PET-OMat-S (machine-learned potential) predicts that FePt2Co [Pmmm] has a mean atomic volume of 13.1 A^3/atom.
DFT-PBEsol predicts that Ga4 Nb1 Sb4 Sc2 V1 [C222, No. 21] (constrained to the Sc2NbVAl4Sb4 lattice) has a DOS within ~0.4 eV of E_F of 0.531 states/eV per atom and a maximum site-projected spin moment of 0.142 Bohr magnetons.
PBE+U gives Sr4Cr6WO16 (strontium chromium tungsten oxide) [C2, No. 5] a mean atomic volume of 17.9 A^3/atom.
PW91 predicts that rutile SnO2 [P42/mnm] has a calculated minimum direct band gap of 0.966 eV. As measured, it has a band gap of 3.5 eV (approximate).
DFT-PBE gives YAlN2 [R-3m] a hole effective mass m_h* harmonically averaged over directions of 0.443 m₀.
DFT-PBE gives C1 Ge2 K2 S1 [P3m1, No. 156] a mean atomic volume of 21.6 A^3/atom.
MACE-MPA-0 (machine-learned potential) gives MgBi2TiO6 (magnesium bismuth titanium oxide) [R-3, No. 148] a mean atomic volume of 12.8 A^3/atom.
DFT (LDA) predicts that Ba2FeVO6 [Pmm2] has a total magnetic moment per atom of 0.38 μB/atom.
SevenNet-l3i5 (machine-learned potential) gives niobium diarsenide [I4/mmm, No. 139] (remark: doubtful: it relaxed to a cell whose proportions differ from the given one's by over 8%) a lowest zone-centre optic mode frequency (negative when imaginary) of 105.0 cm^-1.
r2SCAN+rVV10 gives ScBN2 [P-6m2] (on the lattice of AlBN2) an average nearest-neighbour interatomic distance of 1.651 Å and an average distance from the Sc site to its 3 nearest neighbors of 1.651 Å.
DFT-PBEsol predicts that MgCdF4 [Cmmm] (-0.5% biaxial strain in the (001) plane) has a unit cell dimension a of 6.928 Å, a unit-cell edge length b of 6.934 Å, a c-axis lattice parameter of 3.256 Å, a theoretical density of 4.516 g cm⁻³, an average nearest-neighbour interatomic distance of 2.032 Å and a shortest Cd nearest-neighbour distance of 2.218 Å.
DFT-PBE predicts that rhombohedral antimony has a unit cell dimension a of 4.377 Å, a c-axis lattice parameter of 11.49 Å, a theoretical density of 6.363 g cm⁻³ and an average nearest-neighbour interatomic distance of 2.954 Å. Experimentally, it has a = 4.308, c = 11.274 Å (rhombohedral, 298 K) and a density of 6691 kg/m³, or 6.691 g/cm³ (293 K).
MACE-MPA-0 (machine-learned potential) gives O10 P4 Sb1 Ta1 [Pc, No. 7] ((010) in-plane biaxial strain of -1.5%, no out-of-plane cell relaxation) an elastic strain energy of 2.019 meV atom⁻¹ and an average in-plane stress (tensile positive) of -1.450 GPa.
PBE+D3(BJ) gives In2GaP3 (indium gallium phosphide) [P3m1, No. 156] (shear strain of +1.2% between the [1-100] and [11-20] directions) a calculated minimum direct band gap of 0.579 eV.
DFT-r2SCAN gives CdHgSe2 [R3m] a Hill-averaged shear modulus G_H of 14.21 GPa, a Young's modulus (Voigt–Reuss–Hill average) of 38.99 GPa, an energy per atom referenced to the Pmn21 structure of -1.13 meV atom⁻¹, a ν_VRH of 0.372, a longitudinal acoustic velocity (polycrystalline average) of 3.233 km s⁻¹ and a polycrystalline shear wave velocity of 1.460 km s⁻¹.
DFT-PBEsol predicts that Na2H3CO4F [P21/m] (+2% biaxial strain in the (010) plane, other dimensions held) has an average electron effective mass of 0.59 m₀.
DFT-PBEsol gives cubic aluminum nitride [F-43m, No. 216] (+0.75% (111) biaxial strain) a unit cell dimension a of 4.395 Å, a theoretical density of 3.206 g cm⁻³, an average nearest-neighbour interatomic distance of 1.898 Å, a shortest N nearest-neighbour distance of 1.898 Å, a maximum distance from N to its first-shell neighbors of 1.905 Å and a lattice strain perpendicular to the (111) planes of -0.274 %. Experimentally, unstrained AlN (P63mc) has a density of 3.3 g/cm³ (ceramic, AlN > 97%). Experimentally, unstrained AlN (zincblende, F-43m) has a = 4.38 Å.
PBE+U predicts that CdVFeO4 (cadmium vanadium iron oxide) [Pnma, No. 62] has a mean atomic volume of 11.1 A^3/atom.
BLYP predicts that NbW3Si8 (niobium tungsten silicide) [Immm, No. 71] (remark: doubtful: the average over energy may be far from the value at the Fermi level itself, and can even change the other way) has a DOS within ~0.4 eV of E_F of 0.235 states/eV per atom.
DFT-PBE predicts that Al1 O7 Si2 Y1 [C2/m, No. 12] has an enthalpy of formation of -3.05 eV/atom.
DFT-r2SCAN gives HfVN2 [P-6m2] (remark: without LO-TO splitting) an ω_max(Γ) of 656 cm^-1.
PET-OMAD-S (machine-learned potential) predicts that B1 In1 P2 [P3m1, No. 156] has a bulk modulus B of 89 GPa.
DFT-PBE predicts that Ti3InN4 (titanium indium nitride) [Pm-3m, No. 221] has a theoretical density of 6.195 g cm⁻³, an average nearest-neighbour interatomic distance of 2.192 Å, a unit cell dimension a of 4.385 Å and an average distance from the In site to its 6 nearest neighbors of 2.192 Å.
LAK gives intermetallic IrPd3 [P-6m2, No. 187] (at 2 GPa) a Fermi-level density of states of 1.651 states/eV per atom.